1. amorphous SiO2 with 4.1 OH per nm², reaction [C4H10O3P]* + Mo(cht)(CO)3 → [C4H10O3P]Mo(cht)(CO)2* + CO (Mo(cht)(CO)3 = tricarbonyl(cycloheptatriene)molybdenum) at a full inhibitor layer of butylphosphonic acid (bound by BuPO3H2 + OH* → PC4H10O3* + H2O; 3.4 per nm²), 1.45 nm² cell, gas at 10 Pa: transition-state theory on ωB97M-V//r²SCAN+rVV10 (remark: not checked against measurements; a spectator ligand has slipped on or left its metal; an unconfirmed saddle; one patch of a glass that a learned potential made; the separated products may be too high; the slab has a lower form; with estimated vibrations) log10 of the site-normalised net rate (s⁻¹) at 150 °C, parallel reactions not considered -11.0, log10 of the site-normalised net rate (s⁻¹) at 250 °C, parallel reactions not considered -9.1, log10 of the site-normalised net rate (s⁻¹) at 350 °C, parallel reactions not considered -7.9
2. amorphous InGaZnO4, In atom (neighbours O at 2.06, 2.09, 2.12 and 2.22 Å; H at 1.82 Å; nearest metal In at 3.20 Å; 1.82 Å from the defect) at an O vacancy holding two H (charge 0; as one H on metal and a hydroxyl; the missing O was bonded to 3 In; nearest metals In at 2.0 Å, In at 2.1 Å, In at 2.3 Å, Zn at 3.0 Å and Zn at 3.2 Å): r²SCAN (remark: not checked against measurements; a learned potential made the glass; it may ionize in a larger cell; includes a lasting rearrangement of the glass; with the core hole its sign may differ) initial-state indium 1s core-electron binding energy minus its mean value in the film without defects 0.03 eV, initial-state ΔBE(In 1s) vs. the same atom without the defect 0.18 eV